Calculated properties

We ran r²SCAN on the recoil ejection of H from the surface of hydroxylated anatase TiO2(001), with 4.7 terminal OH per nm² (kick along the outward normal to the H atom, which has 1 H-O bond to the surface and is outermost, 1.28 nm² cell at 0 K) and found that its hydrogen–oxygen bond length to the surface before the kick is 0.97 Å, its pre-kick Bader charge of the kicked H is 0.64 e and its pre-recoil average Bader net charge of the oxygen atoms bonded to it is -1.18 e.